{"compound": "Ag4CaSi2", "space_group": "Cmmm", "method": "r2SCAN", "CIELAB lightness L*": 78, "CIELAB a*": 1, "CIELAB b*": 4, "C*_ab": 4}
{"compound": "Al2Au3Zr", "space_group": "P63/mmc", "method": "r2SCAN", "CIELAB lightness L*": 78, "CIELAB a*": 0.00, "CIELAB b*": 5, "C*_ab": 5}
{"compound": "Ag3Au4Pt", "space_group": "Immm", "method": "r2SCAN", "CIELAB lightness L*": 85, "CIELAB a*": 0.00, "CIELAB b*": 9, "C*_ab": 9}
{"compound": "Ga2NbV2", "space_group": "C2/m", "method": "r2SCAN", "CIELAB lightness L*": 78, "CIELAB a*": 0.00, "CIELAB b*": -1, "C*_ab": 1}
{"compound": "Al3Ni2Y", "space_group": "Cmcm", "method": "r2SCAN", "CIELAB lightness L*": 73, "CIELAB a*": 1, "CIELAB b*": -1, "C*_ab": 2}
{"compound": "La4PCl5", "space_group": "C2/m", "method": "r2SCAN+rVV10", "CIELAB lightness L*": 53, "CIELAB a*": 17, "CIELAB b*": 8, "C*_ab": 19}
{"compound": "TiPd14Cu", "space_group": "P4/mmm", "method": "r2SCAN", "CIELAB lightness L*": 86, "CIELAB a*": 0.00, "CIELAB b*": 4, "C*_ab": 4}
{"compound": "Au2CaSc", "space_group": "P4/mmm", "method": "r2SCAN", "CIELAB lightness L*": 65, "CIELAB a*": 11, "CIELAB b*": -3, "C*_ab": 11}